Computed values

Crystal, Symmetry, System, Method, Remark, Result
Ni₂ZrSb₂, I4/mmm, -, MS-PBEl, -, R(589 nm) 51.93 %; index of refraction n for 589 nm light 3.018; extinction coefficient at 589 nm 2.995; index of refraction n for 193 nm light 1.749; extinction coefficient at 193 nm 2.385
ordered Al₀.₈Ga₀.₂Sb, I4̄, -, PBEsol, -, "C13 39.93 GPa; C33 80.57 GPa; C44 37.23 GPa; polycrystalline Poisson's ratio ν (Hill average) 0.269; hardness (Vickers, empirical estimate) 4.410 GPa; longitudinal sound velocity v_l (polycrystalline) 4.545 km/s"
SnAg₄, C2/m, +1.2% biaxial strain in the (100) plane, PBEsol, -, strain energy per atom 1.444 meV atom⁻¹; ⟨σ_∥⟩ (tension positive) 1.003 GPa
Ca2RuPdZn, Imm2, -, PBEsol, -, mean atomic volume 20 Å³/atom
UYO₄, P4/mmm, +0.8% biaxial strain in the (001) plane, PBEsol, -, total magnetic moment per atom 0.2 μ_B/atom
TiHfGe, P4/nmm, +2% biaxial strain in the (110) plane, rMS-RPBEl, -, DOS near E_F (about ±0.2 eV) 0.781 states/eV per atom
VRbP₂O₈, C2/m, -, PBEsol, -, E_form -2.3 eV atom⁻¹
Ru₃Ni₄Co, Cmm2, -, PBEsol, -, mean atomic volume 12 Å³/atom
Re₂NbS₄Se₂, P3m1, -, r2SCAN+D3(BJ), -, DOS near E_F (about ±0.2 eV) 0.688 states/eV per atom
GeSSe, I2₁2₁2₁, -, HSE06@PBE, -, calculated band-gap energy 2.8 eV
TlSrO₃, Pm3̄m, -, PBEsol, -, mean atomic volume 15 Å³/atom
Al₄SiC₄, P6₃mc, -1% uniaxial strain along [0001], r2SCAN, -, strain energy per atom 1.439 meV atom⁻¹; uniaxial normal stress (compression negative) -4.093 GPa
Rh₂V₅Ta, P4̄m2, "+2% biaxial strain in the (001) plane, other dimensions held", PBEsol, -, strain energy per atom 18.11 meV atom⁻¹; ⟨σ_∥⟩ (tension positive) 10.34 GPa
Fe2Co4Pd, R3m, -, MACE-MPA-0 (machine-learned potential), without LO-TO splitting, maximum zone-center phonon frequency (no LO-TO splitting) 232 1/cm
Cd2SeTe, -, sheet, PBEsol, -, spectral absorptance of the suspended film at a wavelength of 589 nm 5.671 %; spectral absorptance of the suspended film at a wavelength of 193 nm 10.36 %
PdCr2Te4, C2/m, -, HSE06, not the ground state, total magnetic moment per atom 0.9 μ_B/atom